{"formula": "ordered Mg0.25Zn0.75Se", "sg": "P-43m", "case": "cadmium-on-zinc substitution, ordered alloy, chemical potentials referenced to the elemental phases", "xc": "r²SCAN with HSE06 band edges", "remark": "not checked against measurements", "formation energy with Fermi level in mid gap [eV]": 0.21, "most stable charge with Fermi level in mid gap [e]": 0.00}
{"formula": "ZrSiO4", "sg": "I41/amd", "case": "Ce on Si's site, with the pure elements as reservoirs", "xc": "rev-vdW-DF2 with HSE06 band edges", "remark": "not converged with the cell's size; not checked against measurements", "formation energy with Fermi level in mid gap [eV]": 2.50, "most stable charge with Fermi level in mid gap [e]": 0.00}
{"formula": "ferroelectric lithium tantalate", "case": "lead-on-tantalum substitution, chemical potentials referenced to the elemental phases", "xc": "rev-vdW-DF2 with HSE06 band edges", "remark": "not checked against measurements", "formation energy with Fermi level in mid gap [eV]": 8.18, "most stable charge with Fermi level in mid gap [e]": -1}
{"formula": "ordered In0.25Al0.75As", "sg": "P-43m", "case": "boron-on-aluminum substitution, ordered alloy, chemical potentials referenced to the elemental phases", "xc": "r²SCAN with HSE06 band edges", "remark": "not checked against measurements", "formation energy with Fermi level in mid gap [eV]": 2.38, "most stable charge with Fermi level in mid gap [e]": 0.00}
{"formula": "ordered Ga0.5Al0.5Sb", "sg": "P-4m2", "case": "calcium-on-gallium substitution, ordered alloy, chemical potentials referenced to the elemental phases", "xc": "HSE06", "remark": "not checked against measurements", "formation energy with Fermi level in mid gap [eV]": 0.25, "most stable charge with Fermi level in mid gap [e]": -1, "formation energy with Fermi level at valence band top (charge 0) [eV]": 0.77, "formation energy with Fermi level at valence band top (charge -1) [eV]": 0.80}
{"formula": "zinc-blende ZnS", "sg": "F-43m", "case": "interstitial N, with the pure elements as reservoirs", "xc": "HSE06", "remark": "a lower state may be missing; not checked against measurements", "formation energy with Fermi level in mid gap [eV]": 4.01, "most stable charge with Fermi level in mid gap [e]": 0.00, "formation energy with Fermi level at valence band top (charge +1) [eV]": 2.89, "formation energy with Fermi level at valence band top (charge 0) [eV]": 4.01, "formation energy with Fermi level at valence band top (charge -1) [eV]": 6.38}
{"formula": "ordered Ga0.25Al0.75P", "sg": "P-43m", "case": "germanium-on-aluminum substitution, ordered alloy, chemical potentials referenced to the elemental phases", "xc": "HSE06", "remark": "not checked against measurements", "formation energy with Fermi level in mid gap [eV]": 1.40, "most stable charge with Fermi level in mid gap [e]": 1, "formation energy with Fermi level at valence band top (charge +1) [eV]": 0.25}
{"formula": "ordered Mg0.125Zn0.875Se", "sg": "F-43m", "case": "boron-on-selenium substitution, ordered alloy, 16e, Zn×4 at 2.47 Å on average, atoms exchanged with elemental reservoirs", "xc": "HSE06", "remark": "not checked against measurements", "formation energy with Fermi level in mid gap [eV]": 6.25, "most stable charge with Fermi level in mid gap [e]": -1, "formation energy with Fermi level at valence band top (charge +3) [eV]": 3.41, "formation energy with Fermi level at valence band top (charge +1) [eV]": 5.29, "formation energy with Fermi level at valence band top (charge 0) [eV]": 6.31, "formation energy with Fermi level at valence band top (charge -1) [eV]": 7.50}
{"formula": "Zn2SnO4 (zinc orthostannate)", "sg": "P4_122", "case": "argon interstitial, chemical potentials referenced to the elemental phases", "xc": "r²SCAN with HSE06 band edges", "remark": "a lower state may be missing; not checked against measurements", "formation energy with Fermi level in mid gap [eV]": 5.80, "most stable charge with Fermi level in mid gap [e]": 0.00}